Computed values

Q: What does HSE06 on r²SCAN geometries give for an O atom (bonded to 1 In and 2 Ga; 3.80 Å from the defect) at an O vacancy (charge 0; the missing O was bonded to 2 In and 1 Ga; nearest metals Ga at 1.6 Å, In at 1.7 Å, In at 2.7 Å, In at 2.9 Å and Ga at 3.4 Å) in a-InGaO (In:Ga = 1:2) (remark: such values missed their lab check; a learned potential made the glass)?
A: The nuclear quadrupole coupling constant C_Q of ¹⁷O is 5.12 MHz.

Q: What does r2SCAN give for an O atom (bonded to 1 Ga and 3 Zn; 3.30 Å from the defect) at an O vacancy holding one H (charge -1; as H on metal; the missing O was bonded to 1 In, 2 Ga and 1 Zn; nearest metals Zn at 1.6 Å, Ga at 2.0 Å, Ga at 2.1 Å, In at 2.5 Å and Ga at 2.9 Å) in non-crystalline In–Ga–Zn oxide with [In]:[Ga]:[Zn] = 2:3:1 (remark: such values missed their lab check; a learned potential made the glass; it may ionize in a larger cell; metals trap two of the electrons, and in HSE06 such forms are almost never as stable as charge +1)?
A: The nuclear quadrupole coupling constant C_Q of ¹⁷O is -2.83 MHz and the quadrupolar asymmetry parameter η_Q is 0.19.

Q: What does LAK on r²SCAN geometries give for an O atom (bonded to 2 In and 1 Zn; 3.14 Å from the defect) at an O vacancy (charge +2; the missing O was bonded to 3 In; nearest metals In at 2.4 Å, In at 2.5 Å, Zn at 2.8 Å, In at 3.2 Å and In at 3.4 Å) in amorphous In-Zn oxide (In:Zn = 2:1) (remark: such values missed their lab check; a learned potential made the glass)?
A: The nuclear quadrupole coupling constant C_Q of ¹⁷O is 3.59 MHz.

Q: What does LAK on r²SCAN geometries give for an O atom (bonded to 2 Ga and 1 Zn; to 2 Ga and 2 Zn without the defect; 3.11 Å from the defect) at interstitial H (charge +1; as a hydroxyl; nearest metals Ga at 2.4 Å, Zn at 2.6 Å, Zn at 2.9 Å, Ga at 3.2 Å and Zn at 3.2 Å) in a-GaZnO (Ga:Zn = 1:1) (remark: such values missed their lab check; a learned potential made the glass; includes a lasting rearrangement of the glass)?
A: The nuclear quadrupole coupling constant C_Q of ¹⁷O is 4.31 MHz.

Task: estimate the LAK on r²SCAN geometries result for an O atom (bonded to 1 In, 2 Ga and 1 Zn; 2.91 Å from the defect) at interstitial H (charge +1; as a hydroxyl; nearest metals Ga at 2.3 Å, Ga at 2.4 Å, In at 2.8 Å, Ga at 2.9 Å and In at 3.0 Å) in non-crystalline In–Ga–Zn oxide with [In]:[Ga]:[Zn] = 1:2:1 (remark: such values missed their lab check; a learned potential made the glass; includes a lasting rearrangement of the glass).
Answer: nuclear quadrupole coupling constant C_Q of ¹⁷O 2.15 MHz

Task: estimate the HSE06 on r²SCAN geometries result for an O atom (bonded to 3 In; 3.37 Å from the defect) at an O vacancy (charge 0; the missing O was bonded to 4 In; nearest metals In at 1.7 Å, In at 2.2 Å, In at 2.3 Å, In at 2.6 Å and In at 3.8 Å) in In2O3 with an amorphous structure (remark: such values missed their lab check; a learned potential made the glass; it may ionize in a larger cell; includes a lasting rearrangement of the glass).
Answer: nuclear quadrupole coupling constant C_Q of ¹⁷O 4.63 MHz

Task: estimate the LAK on r²SCAN geometries result for an O atom (bonded to 2 In, 1 Ga and 1 Zn; 2.56 Å from the defect) at an O vacancy (charge +2; the missing O was bonded to 2 In and 1 Ga; nearest metals Ga at 2.3 Å, In at 2.5 Å, In at 2.6 Å, Zn at 2.9 Å and In at 3.1 Å) in amorphous In-Ga-Zn oxide (In:Ga:Zn = 3:2:1) (remark: such values missed their lab check; a learned potential made the glass).
Answer: nuclear quadrupole coupling constant C_Q of ¹⁷O -1.62 MHz

Q: What does r2SCAN give for an O atom (bonded to 1 In and 2 Zn; 3.09 Å from the defect) at an O vacancy holding one H (charge -1; as H on metal; the missing O was bonded to 1 In and 3 Zn; nearest metals Zn at 1.5 Å, Zn at 1.9 Å, In at 2.2 Å, Zn at 2.7 Å and Zn at 2.9 Å) in a-InZnO (In:Zn = 1:3) (remark: such values missed their lab check; a learned potential made the glass; it may ionize in a larger cell; metals trap two of the electrons, and in HSE06 such forms are almost never as stable as charge +1)?
A: The nuclear quadrupole coupling constant C_Q of ¹⁷O is 4.59 MHz and the quadrupolar asymmetry parameter η_Q is 0.11.

Task: estimate the HSE06 on r²SCAN geometries result for an O atom (bonded to 2 Ga and 1 Zn; 3.76 Å from the defect) at an O vacancy (charge 0; the missing O was bonded to 2 In and 2 Zn; nearest metals In at 1.6 Å, Zn at 1.8 Å, In at 2.3 Å, Zn at 2.5 Å and Zn at 3.4 Å) in non-crystalline In–Ga–Zn oxide with [In]:[Ga]:[Zn] = 2:1:3 (remark: such values missed their lab check; a learned potential made the glass).
Answer: nuclear quadrupole coupling constant C_Q of ¹⁷O -4.11 MHz

Q: What does r2SCAN give for an O atom (bonded to 3 Ga at 1.88 to 1.92 Å) in a-InGaO (In:Ga = 1:5) (defect-free, quenched sample 4) (remark: such values missed their lab check; a learned potential made the glass)?
A: The nuclear quadrupole coupling constant C_Q of ¹⁷O is 5.45 MHz and the quadrupolar asymmetry parameter η_Q is 0.56.

Q: What does HSE06 on r²SCAN geometries give for an O atom (bonded to 2 In and 1 Ga; 3.06 Å from the defect) at an O vacancy (charge 0; the missing O was bonded to 3 In and 1 Ga; nearest metals In at 1.7 Å, In at 2.0 Å, Ga at 2.4 Å, In at 2.7 Å and In at 3.6 Å) in a-InGaO (In:Ga = 3:1) (remark: such values missed their lab check; a learned potential made the glass)?
A: The nuclear quadrupole coupling constant C_Q of ¹⁷O is 5.00 MHz.

Q: What does r2SCAN give for an O atom (bonded to 2 Ga and 1 Zn; 3.44 Å from the defect) at an O vacancy holding one H (charge -1; as H on metal; the missing O was bonded to 3 Ga and 1 Zn; nearest metals Ga at 1.6 Å, Ga at 1.7 Å, Ga at 2.3 Å, Zn at 2.6 Å and Ga at 3.4 Å) in a-GaZnO (Ga:Zn = 5:1) (remark: such values missed their lab check; a learned potential made the glass; metals trap two of the electrons)?
A: The nuclear quadrupole coupling constant C_Q of ¹⁷O is 5.73 MHz and the quadrupolar asymmetry parameter η_Q is 0.59.